Calculated properties

Zn on Ta's site in amorphous Cu50Ta50, mean over sites by RPBE on r2SCAN geometries (remark: the same calculation in r2SCAN missed its lab check; a learned potential made the glass; only 2 sites gave a value; sites were chosen for an easy hop of the host's atom) => activation energy of the vacancy hop relative to Ta's own (barrier difference less binding) -0.24 eV
amorphous oxide of In and Ga in the atomic ratio 1:5, O atom (neighbours Ga at 1.83 Å (which has 4 O), Ga at 1.86 Å (4 O), In at 2.27 Å (5 O); 3.31 Å from the defect) at an O vacancy (charge 0; the missing O was bonded to 3 Ga; nearest metals Ga at 1.7 Å, Ga at 2.2 Å, Ga at 2.2 Å, Ga at 3.4 Å and Ga at 3.5 Å) by r2SCAN with a full core hole (remark: such values missed their lab check; a learned potential made the glass; includes a lasting rearrangement of the glass) => shift of the onset of the O K-edge absorption (relative to the same atom without the defect) -0.49 eV, shift of the centroid of the O K-edge absorption (relative to the same atom without the defect) -0.46 eV
amorphous oxide of Ga and Zn in the atomic ratio 1:5, Zn atom (bonded to 4 O; 3.16 Å from the defect) at an O vacancy with one H 2.3 Å away (charge -1; as H on metal; the missing O was bonded to 2 Ga and 1 Zn; the metals nearest to the vacant site are Ga at 1.6 Å, Ga at 1.8 Å, Zn at 2.5 Å, Zn at 2.9 Å and Zn at 3.3 Å) by LAK on r2SCAN geometries (remark: such values missed their lab check; a learned potential made the glass; metals trap two of the electrons, and in HSE06 such forms are almost never as stable as charge +1) => quadrupole coupling C_Q of ⁶⁷Zn 15.3 MHz
Si–O bond breaking by HF2⁻ in aqueous solution for Si(CH2OH)(OH)2–OSiH3, a cluster model of a low-k dielectric film or silane monolayer, explicit solvation by 3 further H2O, 1 mol dm⁻³ etchant, by an associative mechanism by ωB97M-V/SMD//B3LYP-D4 (remark: this method missed its lab check) => Gibbs energy of the reactant complex relative to the separated reactants (25 °C) 10.5 kJ/mol, Gibbs energy of the first transition state relative to the separated reactants (Si-F forms, 25 °C) 38.3 kJ/mol, Gibbs energy of the intermediate relative to the separated reactants (adduct, 25 °C) 25.0 kJ/mol, Gibbs energy of the second transition state relative to the separated reactants (Si-O breaks and H transfer, 25 °C) 41.1 kJ/mol, Gibbs energy of the product complex relative to the separated reactants (25 °C) 16.2 kJ/mol
the gas-phase protolysis MoH3Cl2 + H2 → MoH4Cl + HCl by ωB97X-D3(BJ) => Mo-H distance (new bond in the first product) 1.64 Å, Mo-H Mayer bond order (new bond in the first product) 0.92, Hirshfeld charge on the Mo in the first product 0.52 e, H-Cl distance (new bond in the second product) 1.28 Å, H-Cl Mayer bond order (new bond in the second product) 0.99
4H-silicon carbide (P63mc, No. 186), Si vacancy paired with a substitutional vanadium impurity at the Si site, first defect on the hexagonal (h) and second on the cubic (k) Si site, net magnetic moment 2 μB when the charge is -1 and 1 μB when it is -2 by DD-r2SCAN (remark: the spin is unsure) => transition level above valence band (-1/-2) 2.47 eV, transition level below conduction band (-1/-2) 1.03 eV
Fe adatom at a close-packed Nb(110) step by RPBE (remark: the adatom is metastable, as it's lower once it enters or rearranges the surface; the slab's magnetism may be an artefact) => energy at the step's foot relative to the terrace -0.648 eV
interstitial H in amorphous In-Ga-Sn-Zn oxide (In:Ga:Sn:Zn = 2:1:1:2), mean over 3 sites with 1 In + 1 Ga around the hydroxyl's O by HSE06 (remark: a learned potential made the glass; not checked against measurements) => lowest single-hop barrier (charge +1, the proton moves to another O) 0.77 eV